crystal, case, method, remark, "log D (base 10, D in cm²/s) at 100 °C with EF pinned at the CBM and trapping in the -1 charge state", "log D (base 10, D in cm²/s) at 200 °C with EF pinned at the CBM and trapping in the -1 charge state", "log D (base 10, D in cm²/s) at 300 °C with EF pinned at the CBM and trapping in the -1 charge state", "log D (base 10, D in cm²/s) at 400 °C with EF pinned at the CBM and trapping in the -1 charge state"
interstitial H in amorphous InGaZnO4 (cooled at 270 K/ps), 168-atom sample no. 5, r²SCAN + transition-state theory, "a learned potential made the glass; the activation energy is too high, to judge by measurements", -15.1, -12.3, -10.5, -9.3